Simulation summary

| formula | space group | system | method | result |
|---|---|---|---|---|
| AlBP2 | Pmn21 | neutral Al vacancy, 32-atom cell, from the pure elements | DFT-r2SCAN | defect formation energy 3.1 eV |
| tetragonal SrCo2Ga2(100) slab | No. 139 | thickness t = 6.2 Å | HISS | calculated electronic band gap 0.0 eV |